DFT results

Lead at the indium position (Pb_In) in tetragonal Al1 Ga1 In2 Te4 (I-42m, tetragonal) (1 in 8) was studied in N12 (remark: doubtful: it includes the strain energy of another functional's geometry), where its substitutional energy equals 0.18 eV.